Simulation summary

gas-phase protolysis Co(acac)2 + (CH3)2NNH2 → Co(CH3N(CH3)NH)(acac) + Hacac, Hacac: acetylacetone (enol), acac: acetylacetonate by collision-limit rate theory on r2SCAN-D4//ωB97X-D3(BJ) (remark: the same calculation in ωB97M-V missed its lab check on rates; no saddle was found, and the real rate may be far lower; a ground state's spin is unsure) → decadic logarithm of an upper limit on the reaction rate constant in cm³ per molecule per second at 100 °C in the high-pressure limit -25.1, decadic logarithm of an upper limit on the reaction rate constant in cm³ per molecule per second at 200 °C in the high-pressure limit -21.4, decadic logarithm of an upper limit on the reaction rate constant in cm³ per molecule per second at 300 °C in the high-pressure limit -19.1, decadic logarithm of an upper limit on the reaction rate constant in cm³ per molecule per second at 400 °C in the high-pressure limit -17.4
alpha-Al2O3 (R-3c), interstitial W, net spin 1 μB at charge -1 and 0 μB at charge -2 by HSE06 (remark: one charge is never the lowest (negative U); such barriers missed their lab check, and real ones can be far lower) → classical thermal barrier for electron capture from the 1D configuration-coordinate model, starting charge state -1 0.01 eV, activation barrier for capture of an electron at charge -1, Marcus model 0.01 eV